Calculated properties

[r2SCAN] orthorhombic NpLi₂Se₃ (#65): abs(m_spin) on Np (SOC) = 2.88 Bohr magnetons
[r2SCAN+U] triclinic Sr₂CoCmO₆ (#2): abs(m_spin) on Co (SOC) = 2.75 Bohr magnetons, Cm spin moment magnitude (with SOC) = 4.89 Bohr magnetons